With r2SCAN on HSE06 geometries, we obtain for a missing oxygen atom in monoclinic zirconia (charge +1, spin 1/2, on the O site with 3 Zr at a mean 2.09 Å, about C1 symmetry, nucleus: Zr with 6 O at 2.04 to 2.26 Å, 3.47 Å from the atom with the most spin) (remark: not checked against measurements) a quadrupolar coupling constant of ⁹¹Zr of -44.0 MHz.